DFT results

Q: What does mBEEF give for hcp Ag?
A: The density of electronic states g(E) within roughly 0.4 eV on either side of the Fermi level is 0.270 states/eV per atom.

Task: estimate the DFT (PBEsol) result for a silicon substitutional on gallium in Au2 Ga2 Sn1 in P6_3/mmc, no. 194 (1 out of 12).
Answer: substitution energy E_sub 0.48 eV

Q: What does r2SCAN meta-GGA give for neutral antisite zirconium on the bismuth sublattice in Bi2 Ru1 Zr6 in P31m, no. 157 (calculated in a cell of 27 atoms)?
A: The average displacement of first-nearest-neighbor atoms away from the defect site is 0.023 Å and the maximum atomic displacement in the host lattice is 0.186 Å.

Task: estimate the DFT (PBEsol) result for the (100) surface plane of C4 Ta2 Ti1 W1 in I-4m2, no. 119 (6.6 Å thick film).
Answer: surface energy γ 1.77 J/m²